Computed values

o-hafnia (space group Pca2_1), V_O–V_O, charge -1, spin 1/2, on the O site with 4 Hf at a mean 2.18 Å and the O site with 4 Hf at a mean 2.18 Å, about C1 symmetry, nucleus: Hf with 6 O at 2.03 to 2.20 Å, 3.32 Å from the atom with the most spin by PBEsol on HSE06 geometries (remark: hardly checked against measurements for such a metal; this charge is never the stable one; the electron may be partly the host's own; the orbital term is left out, and may be large; the isotropic part lacks core polarization) => isotropic ¹⁷⁷Hf hyperfine coupling a 9.49 MHz, axial ¹⁷⁷Hf hyperfine coupling b (A∥ = a + 2b) 1.74 MHz